Calculations on a substitutional Fe impurity at the Ge site (Fe_Ge) in Ge1 N2 Zn1 [P3m1] (substitution level 1/9) with r2SCAN yield a substitutional energy of 0.28 eV.
With r²SCAN+D3(BJ)-ATM, we obtain for a substitutional Cu impurity at the Ag site (Cu_Ag) (next to 12 Ag) in Ag3 Al4 [I4/mmm] (substitution level 1/15) (remark: doubtful: it includes the strain energy of another functional's geometry) a substitutional energy of 0.42 eV.
Calculations on N substituting for C in rock-salt HfC [Fm-3m] (1 in 16) with LDA yield a substitutional energy of -2.82 eV.
Calculations on a substitutional S impurity at the O site (S_O) in rock-salt ZnO [Fm3̄m] (substitution level 1/16) with SevenNet-0 (machine-learned potential) yield a substitutional energy of 2.43 eV.
Calculations on a substitutional S impurity at the Se site (S_Se) (site 4 of 4) in Mo2 Nb1 Se8 W1 [P6̄m2] (substitution level 1/24) with LDA (remark: doubtful: it includes the strain energy of another functional's geometry) yield a substitutional energy of -0.58 eV.
Calculations on a substitutional La impurity at the K site (La_K) in Hg2 K1 [Imma] (substitution level 1/8) with optB88-vdW (remark: doubtful: it includes the strain energy of another functional's geometry) yield a substitutional energy of -0.17 eV.
With r²SCAN+rVV10, we obtain for a substitutional Al impurity at the Si site (Al_Si) (next to 2 Si, 4 Ti and 3 Zr) in Si2 Ti1 Zr1 [Pmn2₁] (substitution level 1/16) (remark: doubtful: it includes the strain energy of another functional's geometry) a substitutional energy of 0.81 eV.
With PBE, we obtain for a substitutional Bi impurity at the Zr site (Bi_Zr) in rutile-type ZrO₂ (substitution level 1/8) (remark: doubtful: it includes the strain energy of another functional's geometry) a substitutional energy of 8.38 eV.
With LDA, we obtain for a substitutional Se impurity at the As site (Se_As) in chalcopyrite ZnGeAs₂ [I4̄2d] (substitution level 1/16) (remark: doubtful: it includes the strain energy of another functional's geometry) a substitutional energy of 0.18 eV.
Calculations on a substitutional As impurity at the Se site (As_Se) in S5 Sb4 Se1 [P2₁/m] (substitution level 1/4) with PBE+D3 (remark: doubtful: it includes the strain energy of another functional's geometry) yield a substitutional energy of 1.41 eV.
Calculations on a substitutional Si impurity at the Ga site (Si_Ga) in Al7 Ga1 [Cmmm] (substitution level 1/4) with SevenNet-l3i5 (machine-learned potential) yield a substitutional energy of 0.30 eV.
Calculations on a substitutional Si impurity at the Sb site (Si_Sb) (site 1 of 2) in Ge3 Sb2 Se6 [Cm] (substitution level 1/6) with LDA (remark: doubtful: it includes the strain energy of another functional's geometry) yield a substitutional energy of 0.02 eV.
With SevenNet-l3i5 (machine-learned potential), we obtain for Mg substituting for Ga (site 1 of 4) in InGa4As5 [R3m] (1 in 16) a substitutional energy of -0.30 eV.
Calculations on Nb substituting for Ta in TaWS2Se2 [P-6m2] (1 in 4) with PBE (remark: doubtful: it includes the strain energy of another functional's geometry) yield a substitutional energy of -0.08 eV.
Calculations on a substitutional Ag impurity at the Mn site (Ag_Mn) in MnAl₂O₄ spinel [Fd3̄m] (substitution level 1/8) with r²SCAN+rVV10 yield a substitutional energy of 4.74 eV.
Calculations on a substitutional Al impurity at the Mo site (Al_Mo) (site 2 of 4) in Mo4 S1 Se7 [P3m1] (substitution level 1/12) with r²SCAN+D3(BJ) yield a substitutional energy of 2.83 eV.